{"compound": "Nd4O4Se3", "space_group": "Amm2", "method": "r2SCAN+rVV10", "bulk modulus [GPa]": 91}
{"compound": "Hf2TcOs", "space_group": "Fm-3m", "system": "(210) surface plane", "method": "r²SCAN", "work function [eV]": 3.87}
{"compound": "ZnCN2", "space_group": "I-42d", "method": "r2SCAN+rVV10", "formation energy [eV per atom]": -0.17}
{"compound": "CaPr2Ta2N6", "space_group": "I4/mmm", "method": "r²SCAN", "formation energy [eV per atom]": -1.49}